First-principles data

- RuNiGeSi (010) surface [#31], 11.0-Å-thick slab: DFT (PBEsol) surface energy σ 2.46 J/m^2